DFT results

amorphous phase of In-Ga-Zn-O with 5:1:3 cation stoichiometry, O atom (bonded to 3 In and 1 Zn; 2.76 Å from the defect) at an O vacancy holding one H (charge -1; as H on metal; the missing O was bonded to 2 In and 2 Zn; nearest metals Zn at 1.7 Å, Zn at 2.0 Å, In at 2.3 Å, In at 2.4 Å and Ga at 3.5 Å) by r²SCAN (remark: not checked against measurements; a learned potential made the glass; it may ionize in a larger cell; metals trap two of the electrons, and in HSE06 such forms are almost never as stable as charge +1; without the cell's charged background, about 0.2 eV higher per unit of positive charge; with the core hole its sign may differ) → O 1s binding energy shift in the initial-state approximation, relative to the O mean in the pristine film -0.35 eV, initial-state contribution to the O 1s binding energy shift, referenced to the same atom with no defect present 0.12 eV
amorphous In-Ga-O with In:Ga = 2:1, O atom (bonded to 1 In and 2 Ga; 2.98 Å from the defect) at interstitial H (charge -1; as H on metal; nearest metals In at 1.8 Å, In at 1.8 Å, Ga at 3.0 Å, Ga at 3.1 Å and In at 3.3 Å) by r²SCAN (remark: not checked against measurements; a learned potential made the glass; usually not the lowest form at this charge; without the cell's charged background, about 0.2 eV higher per unit of positive charge; with the core hole its sign may differ) → O 1s binding energy shift in the initial-state approximation, relative to the O mean in the pristine film 0.16 eV, initial-state contribution to the O 1s binding energy shift, referenced to the same atom with no defect present 0.08 eV
amorphous In-Zn-O with In:Zn = 1:5, O atom (bonded to 1 In and 3 Zn; 3.71 Å from the defect) at an O vacancy holding one H (charge -1; as H on metal; the missing O was bonded to 1 In and 3 Zn; nearest metals Zn at 1.7 Å, Zn at 1.9 Å, In at 2.1 Å, Zn at 2.6 Å and Zn at 2.9 Å) by r²SCAN (remark: not checked against measurements; a learned potential made the glass; it may ionize in a larger cell; metals trap two of the electrons, and in HSE06 such forms are almost never as stable as charge +1; without the cell's charged background, about 0.2 eV higher per unit of positive charge; with the core hole its sign may differ) → O 1s binding energy shift in the initial-state approximation, relative to the O mean in the pristine film -0.70 eV, initial-state contribution to the O 1s binding energy shift, referenced to the same atom with no defect present -0.06 eV
amorphous Ga-Zn-O with Ga:Zn = 1:1, O atom (bonded to 2 Ga and 1 Zn; 3.32 Å from the defect) at interstitial H (charge +1; as a hydroxyl; nearest metals Ga at 2.4 Å, Ga at 2.5 Å, Zn at 2.8 Å, Zn at 2.8 Å and Ga at 3.0 Å) by r²SCAN (remark: not checked against measurements; a learned potential made the glass; without the cell's charged background, about 0.2 eV higher per unit of positive charge; with the core hole its sign may differ) → O 1s binding energy shift in the initial-state approximation, relative to the O mean in the pristine film 0.16 eV, initial-state contribution to the O 1s binding energy shift, referenced to the same atom with no defect present 0.08 eV
amorphous phase of In-Ga-Zn-O with 1:4:1 cation stoichiometry, O atom (bonded to 2 In and 1 Ga; 2.89 Å from the defect) at an O vacancy (charge 0; the missing O was bonded to 3 Ga; nearest metals Ga at 1.4 Å, Ga at 1.7 Å, Ga at 2.4 Å, Ga at 3.5 Å and In at 3.6 Å) by r²SCAN (remark: not checked against measurements; a learned potential made the glass; with the core hole its sign may differ) → O 1s binding energy shift in the initial-state approximation, relative to the O mean in the pristine film -0.15 eV, initial-state contribution to the O 1s binding energy shift, referenced to the same atom with no defect present -0.07 eV
amorphous Ga-Zn-O with Ga:Zn = 1:5, O atom (bonded to 4 Zn; 2.49 Å from the defect) at an O vacancy holding one H (charge -1; as H on metal; the missing O was bonded to 1 Ga and 2 Zn; nearest metals Ga at 1.5 Å, Zn at 1.5 Å, Zn at 1.9 Å, Zn at 3.1 Å and Zn at 3.2 Å) by r²SCAN (remark: not checked against measurements; a learned potential made the glass; it may ionize in a larger cell; metals trap two of the electrons, and in HSE06 such forms are almost never as stable as charge +1; without the cell's charged background, about 0.2 eV higher per unit of positive charge; with the core hole its sign may differ) → O 1s binding energy shift in the initial-state approximation, relative to the O mean in the pristine film -0.36 eV, initial-state contribution to the O 1s binding energy shift, referenced to the same atom with no defect present -0.13 eV
amorphous phase of In-Ga-Zn-O with 2:1:2 cation stoichiometry, O atom (bonded to 1 In, 1 Ga and 2 Zn; 3.70 Å from the defect) at an O vacancy with one H 2.9 Å away (charge -1; as H on metal; the missing O was bonded to 2 Ga and 1 Zn; the metals nearest to the vacant site are In at 2.1 Å, In at 2.1 Å, Zn at 2.2 Å, Zn at 3.3 Å and Ga at 3.4 Å) by r²SCAN (remark: not checked against measurements; a learned potential made the glass; it may ionize in a larger cell; metals trap two of the electrons, and in HSE06 such forms are almost never as stable as charge +1; includes a lasting rearrangement of the glass; without the cell's charged background, about 0.2 eV higher per unit of positive charge; with the core hole its sign may differ) → O 1s binding energy shift in the initial-state approximation, relative to the O mean in the pristine film 0.06 eV, initial-state contribution to the O 1s binding energy shift, referenced to the same atom with no defect present -0.26 eV
amorphous phase of In-Ga-Zn-O with 4:1:1 cation stoichiometry, O atom (bonded to 3 In and 1 Zn; 3.88 Å from the defect) at interstitial H (charge -1; as a hydroxyl; nearest metals In at 2.6 Å, In at 2.7 Å, In at 2.7 Å, In at 3.0 Å and In at 3.1 Å) by r²SCAN (remark: not checked against measurements; a learned potential made the glass; it may ionize in a larger cell; metals trap two of the electrons, and in HSE06 such forms are almost never as stable as charge +1; without the cell's charged background, about 0.2 eV higher per unit of positive charge; with the core hole its sign may differ) → O 1s binding energy shift in the initial-state approximation, relative to the O mean in the pristine film 0.12 eV, initial-state contribution to the O 1s binding energy shift, referenced to the same atom with no defect present -0.31 eV